When the (101) surface of Mn2B (space group I4/mcm) (4.8 Å film) is calculated with GGA-PBE (remark: doubtful), the mean nearest-neighbor separation is 2.072 Å, the vertical distance between the film's topmost and bottommost nuclei is 3.444 Å and the shortest interatomic distance is 2.005 Å.
When B19 WIr (001) (space group Pmma) (14.6 Å slab) is calculated with GGA-PBE, the mean nearest-neighbor separation is 2.720 Å, the vertical distance between the film's topmost and bottommost nuclei is 12.66 Å and the shortest interatomic distance is 2.697 Å.
We ran GGA-PBEsol on ordered W0.25Mo0.75 (0001) (space group R-3m) (3.6 Å slab) and found that its mean nearest-neighbor separation is 2.446 Å, its vertical distance between the film's topmost and bottommost nuclei is 2.386 Å and its shortest interatomic distance is 2.283 Å.
When a (11-20)-oriented surface of tungsten molybdenum carbide WMoC (space group R3m) (6.0 Å slab) is calculated with GGA-PBE, the mean nearest-neighbor separation is 2.033 Å, the vertical distance between the film's topmost and bottommost nuclei is 4.477 Å and the shortest interatomic distance is 1.963 Å.
We ran GGA-PBEsol on trirutile Li2TiF6 (001) (17.8 Å slab) and found that its mean nearest-neighbor separation is 1.891 Å, its vertical distance between the film's topmost and bottommost nuclei is 16.06 Å and its shortest interatomic distance is 1.854 Å.
We ran GGA-PBEsol on a (10-11)-oriented surface of gallium selenide Ga2Se3 (space group R-3c) (8.0 Å slab) and found that its mean nearest-neighbor separation is 2.477 Å, its vertical distance between the film's topmost and bottommost nuclei is 6.410 Å and its shortest interatomic distance is 2.453 Å.
When a (010)-oriented surface of tantalum vanadium oxide TaVO5 (space group P2_1/m) (5.6 Å slab) is calculated with r²SCAN, the mean nearest-neighbor separation is 1.760 Å, the vertical distance between the film's topmost and bottommost nuclei is 5.493 Å and the shortest interatomic distance is 1.570 Å.
We ran GGA-PBEsol on the (100) surface of D022 VNi3 (space group I4/mmm) (3.5 Å film) and found that its mean nearest-neighbor separation is 2.337 Å, its vertical distance between the film's topmost and bottommost nuclei is 1.789 Å and its shortest interatomic distance is 2.310 Å.
We ran DFT-LDA on Mo2P2O (0001) (space group R-3m) (12.4 Å slab) and found that its mean nearest-neighbor separation is 2.041 Å, its vertical distance between the film's topmost and bottommost nuclei is 10.87 Å and its shortest interatomic distance is 1.742 Å.
We ran GGA-PBE on an isolated sheet of ordered BiSbSe0.5STe1.5 and found that its mean nearest-neighbor separation is 2.839 Å, its thickness excluding van der Waals radii is 7.394 Å, its a is 4.219 Å, its unit-cell edge length b is 7.297 Å, its mean Se–neighbor distance (3 nearest neighbors) is 3.082 Å and its mean S–neighbor distance (3 nearest neighbors) is 2.735 Å.
When Pb2P2S7 (001) (space group C2) (14.6 Å slab) is calculated with GGA-PBEsol, the mean nearest-neighbor separation is 2.175 Å, the vertical distance between the film's topmost and bottommost nuclei is 13.51 Å and the shortest interatomic distance is 1.979 Å.
When the (100) surface of Bi2O2S (space group I4/mmm) (3.8 Å film) is calculated with GGA-PBEsol, the mean nearest-neighbor separation is 2.251 Å, the vertical distance between the film's topmost and bottommost nuclei is 2.175 Å and the shortest interatomic distance is 2.106 Å.
When ZnSiPAs (11-20) (space group R3m) (9.7 Å slab) is calculated with GGA-PBE, the mean nearest-neighbor separation is 2.331 Å, the vertical distance between the film's topmost and bottommost nuclei is 8.755 Å and the shortest interatomic distance is 2.246 Å.
When a (001)-oriented surface of In-Bi compound InBi (space group P4/nmm) (14.7 Å slab) is calculated with GGA-PBEsol, the mean nearest-neighbor separation is 3.069 Å, the vertical distance between the film's topmost and bottommost nuclei is 13.41 Å and the shortest interatomic distance is 3.035 Å.
When the (110) surface of NbPt2Al3 (space group Pmc21) (7.4 Å film) is calculated with GGA-PBE, the mean nearest-neighbor separation is 2.499 Å, the vertical distance between the film's topmost and bottommost nuclei is 5.479 Å and the shortest interatomic distance is 2.399 Å.
When the (100) surface of BaSrO4 (space group Pmn21) (7.6 Å film) is calculated with GGA-PBEsol, the mean nearest-neighbor separation is 1.848 Å, the vertical distance between the film's topmost and bottommost nuclei is 5.114 Å and the shortest interatomic distance is 1.484 Å.
When a (010)-oriented surface of tantalum oxide Ta2O5 (space group Cmmm) (6.5 Å slab) is calculated with r²SCAN, the mean nearest-neighbor separation is 1.927 Å, the vertical distance between the film's topmost and bottommost nuclei is 4.529 Å and the shortest interatomic distance is 1.881 Å.
We ran PBE+D3(BJ) on a sheet of TiVTe4 (space group P2/m) (2 layers) and found that its mean nearest-neighbor separation is 2.711 Å, its thickness excluding van der Waals radii is 9.980 Å and its avg. interlayer spacing is 6.448 Å.
When a (010)-oriented surface of zinc chloride ZnCl2 (space group Pna2_1) (11.7 Å slab) is calculated with GGA-PBEsol, the mean nearest-neighbor separation is 2.221 Å, the vertical distance between the film's topmost and bottommost nuclei is 10.42 Å and the shortest interatomic distance is 2.098 Å.
When Ta2MoCN2 (010) (space group Amm2) (13.6 Å slab) is calculated with r²SCAN, the mean nearest-neighbor separation is 2.042 Å, the vertical distance between the film's topmost and bottommost nuclei is 12.66 Å and the shortest interatomic distance is 1.989 Å.
When a (110)-cut slab of Ti-Au compound TiAu (approximately 7 Å thick, with Pt on the outermost Au sites) is calculated with GGA-PBEsol, the mean nearest-neighbor separation is 2.612 Å, the thickness excluding van der Waals radii is 5.632 Å and the nearest-neighbour separation between a substitutional atom and the host film is 2.470 Å.
We ran GGA-PBEsol on a (100)-oriented surface of iron vanadium silicide FeVSi2 (space group P2_1) (9.1 Å slab) (remark: doubtful) and found that its mean nearest-neighbor separation is 2.312 Å, its vertical distance between the film's topmost and bottommost nuclei is 7.670 Å and its shortest interatomic distance is 2.200 Å.
When GaAl2AsSb2 (100) (space group Imm2) (6.4 Å slab) is calculated with GGA-PBEsol, the mean nearest-neighbor separation is 2.524 Å, the vertical distance between the film's topmost and bottommost nuclei is 4.824 Å and the shortest interatomic distance is 2.433 Å.
When the (100) surface of HfGeO4 (space group Cmmm) (6.5 Å film) is calculated with GGA-PBEsol, the mean nearest-neighbor separation is 1.891 Å, the vertical distance between the film's topmost and bottommost nuclei is 6.293 Å and the shortest interatomic distance is 1.776 Å.